Ca4AuAgN2 in Amm2 by DFT-PBEsol (remark: without LO-TO splitting) -> top zone-centre optical mode 458 1/cm
YNi3Tl2 in Cmmm by DFT-PBEsol -> volume per atom 17.5 Å^3/atom
Zr2Rh2In in P4/mbm, (100) surface, 11.2 Å film by DFT (r2SCAN) -> mean nearest-neighbour distance 2.714 Å, film thickness (nucleus to nucleus) 9.641 Å, min. internuclear distance 2.624 Å
CaLa2Zn in P4mm by TASK -> average DOS within approximately ±0.4 eV of the Fermi level 1.034 states/eV per atom
TaCo in Cmcm by HISS -> computed energy gap 0.00 eV
Sc4Ru3Co in I4/mmm by DFT-PBEsol -> elastic stiffness c33 256.2 GPa, elastic stiffness c44 50.97 GPa, Poisson's ratio (Voigt–Reuss–Hill average) 0.319, speed of sound (longitudinal, polycrystalline) 5.667 km s⁻¹, transverse wave speed cT in a polycrystalline solid 2.925 km s⁻¹, Debye temperature (elastic) 390.5 K
Pb2GeO4 in Fddd by SevenNet-0 (machine-learned potential) -> volume per atom 17.0 Å^3/atom
URh2Ge2 in P4/nmm, (100) slab, 4.1 Å film by mBEEF (remark: not the ground state; doubtful) -> work function Φ 3.92 eV